Computed values

[MS2] tetragonal Mg3YPd4 (P4/mmm, tetragonal): density of electronic states g(E) within roughly 0.2 eV on either side of the Fermi level = 0.369 states/eV per atom
[r2SCAN meta-GGA] orthorhombic NH4Br (Imm2, orthorhombic) (remark: doubtful: two programs disagree under PBEsol; without LO-TO splitting): highest-frequency Γ mode without LO–TO splitting = 3444 cm-1 [expt.: NH4Br (phase II, disordered cubic (CsCl type), P-43m): highest zone-centre phonon = 3135 cm⁻¹ (single crystal, 300 K, F2 N-H stretch (nu3), highest Raman-active fundamental, Raman scattering)]
[r2SCAN meta-GGA] SrNb2Au2 (I4/mmm): formation energy = -0.08 eV/atom
[GGA-PBEsol] tetragonal BAl4Sb5 (I-4, tetragonal): volume = 26.5 Å^3/atom
[DD-PBE0] orthorhombic BaS2 (Immm, orthorhombic), +3.6% biaxial strain parallel to (010): calculated lowest direct band-gap energy E_dir = 2.886 eV
[HSE06 hybrid DFT] trigonal AgLi2LaP2 (P-3m1, trigonal): calculated lowest direct band-gap energy E_dir = 0.903 eV
[MACE-MPA-0 (machine-learned potential)] hexagonal IrAl2 (P-62m, hexagonal): C44 = 71.08 GPa, Hill-averaged Poisson ratio = 0.305, vL (polycrystal) = 5.606 km s⁻¹, S-wave velocity of the polycrystalline material = 2.966 km s⁻¹, θD from elastic constants = 403.6 K
[rev-vdW-DF2] rhombohedral YTlSe3 (R3m, rhombohedral): C13 = 19.68 GPa, C33 = 47.94 GPa, C44 = 11.77 GPa, Hill-averaged Poisson ratio = 0.307
[GGA-PBEsol] rhombohedral Ga3AlP2As2 (R3m, rhombohedral), +3% (11-20) biaxial strain, out-of-plane dimension fixed (remark: without LO-TO splitting): highest-frequency Γ mode without LO–TO splitting = 397 cm-1
[GGA-PBEsol] monoclinic ordered In2S2.5Te0.5 (C2/m, monoclinic): formation energy = -0.39 eV/atom
[BEEF-vdW] GaInAsSb (P3m1) (remark: without LO-TO splitting): highest-frequency Γ mode without LO–TO splitting = 237 cm-1
[r2SCAN meta-GGA] cubic Ba2ZrTiO6 (Fm-3m, cubic), +1.5% uniaxial deformation along [111], cell otherwise fixed: ⟨dNN⟩ = 2.190 Å, minimum first-shell coordination distance d_min of Zr = 2.118 Å, longest Zr bond length in the first coordination shell = 2.118 Å